Calculated properties

[TASK] an O vacancy with added H near the interface of amorphous SiO2 on amorphous InGaZnO4, 3.1 Å into the amorphous InGaZnO4 from interface 2 (remark: one site in one model; a metastable level in HSE06; the glass itself may hold the carrier; the passivant doesn't stay bonded at the defect; its depth differs with its charge; the same calculation in HSE06 missed its lab check): defect level (+2/+1) above E_V of a-InGaZnO₄ = 0.67 eV
[HSE06] C substituting for O, with H added, near the a-Al₂O₃/a-InGaZnO₄ interface, 6.9 Å into the amorphous InGaZnO4 from interface 1 (remark: one site in one model; one charge is only metastable; the glass itself may hold the carrier; the passivant doesn't stay bonded at the defect; includes a wider rearrangement of the stack; an unsure charge correction; its depth differs with its charge; this method missed its lab check): defect level (+7/+5) above E_V of a-InGaZnO₄ = 3.35 eV